Computed values

crystal, symmetry, theory, remark, result
tetragonal BaPt2P2, No. 129, r2SCAN, -, ΔHf -0.89 eV per atom
Rb2AgBaCl5, Cmc21, HSE06, -, calculated Eg (direct) 4.57 eV; calculated SOC-corrected band gap 4.49 eV
LaCrO4(OH), P21/c, r2SCAN shifted to the HSE06 gap, -, n(0) 2.06; high-frequency dielectric constant 4.24; 589 nm refractive index 2.14; birefringence Δn at long wavelengths 0.044; birefringence at 589 nm 0.048; Abbe number Vd 19
tetragonal MnRu4Al3, No. 123, r2SCAN, -, mean Mn Bader volume 9.8 Å3; mean Ru Bader volume 20.2 Å3; mean Al Bader volume 5.0 Å3
hexagonal lanthanum magnesium aluminate, No. 186, r2SCAN, -, mean atomic volume 9.3 Å³ per atom
orthorhombic RbNa2B6O10Cl, No. 19, r2SCAN + SOC, -, spin-orbit-induced spin splitting in the valence band 0.00 meV; magnitude of the conduction-band spin splitting 0.00 meV
orthorhombic Ni4GeSb, No. 63, r2SCAN, -, mean atomic volume 13.1 Å³ per atom
rhombohedral NdCo12B6, No. 166, r2SCAN, "metallic, and in good metals electrons carry most of the heat", "bulk modulus divided by modulus of rigidity 1.75; longitudinal wave velocity 6.81 km s⁻¹; vt 3.88 km s⁻¹; mean acoustic wave velocity 4.31 km s⁻¹; Debye temperature 598 K; κph,min 1.8 W/m·K"
KBC9N3F5, P21/c, r2SCAN, -, effective mass of electrons 1.40 m0
monoclinic Ba12Rh5Ag, No. 12, r2SCAN+rVV10, -, calculated band gap Eg 0.00 eV
tetragonal Ca8La, No. 139, r2SCAN, -, C11 41.2 GPa; C12 -1.3 GPa; C13 15.4 GPa; C33 26.6 GPa; C44 16.6 GPa; C66 2.5 GPa
monoclinic ordered ZrIrSb0.5As0.5, No. 6, r2SCAN shifted to the HSE06 gap, -, calculated blueshift of the absorption onset from the bandgap 0.06 eV; threshold energy for direct absorption of 10 per micrometer 2.40 eV; absorption coefficient at 589 nm from direct transitions 6.8 per μm; limiting efficiency of a 0.5-micrometre-thick solar cell based on the direct absorption spectrum 29.9 %
orthorhombic Zr3InC, No. 63, r2SCAN, -, electric field gradient Vzz at In 16.8 ×10²¹ V/m²; EFG asymmetry (In) 0.58; magnitude of e²qQ/h at the In site 313 MHz; highest pure quadrupole resonance frequency of indium 50.7 MHz; electric field gradient Vzz at C 0.41 ×10²¹ V/m²; EFG asymmetry (C) 0.08
tetragonal Sc5Se4, No. 87, r2SCAN, -, C16 1.8 GPa
orthorhombic RbNaMgP2O7, No. 36, r2SCAN, -, dE_g/dP 70.9 meV/GPa; calculated volume deformation potential of the band gap aV -2.57 eV; calculated aV (lowest direct gap) -2.79 eV; bulk modulus −V(∂P/∂V) 36.3 GPa
Y2Ni2Ga, Immm, r2SCAN, -, electric field gradient Vzz at Ga 4.67 ×10²¹ V/m²; EFG asymmetry (Ga) 0.81; magnitude of e²qQ/h at the Ga site 19.3 MHz; highest pure quadrupole resonance frequency of gallium 10.7 MHz